## initially clean m-HfO2(-111) with an adsorbed HCl density of 5.3 × 10¹⁴ cm⁻², 1.31 nm^2 surface supercell
r²SCAN+rVV10 results
remark: a rebuilt layer, which a real surface needn't reach; from a provisional projection
mean ICOHP of the intact back bonds to O before the modification (surface Hf bonded to 1 Cl of the added atoms): -4.42 eV
mean ICOHP of the intact back bonds to O after the modification (surface Hf bonded to 1 Cl of the added atoms): -4.54 eV